Calculated properties

In7N2P5 (I-4m2) was studied in r²SCAN, where its average volume per atom equals 22.4 Å³/atom.

Within HSE, SiN2 (Pa-3) (-2.4% (001) biaxial strain) is found to have an average volume per atom of 6.9 Å³/atom.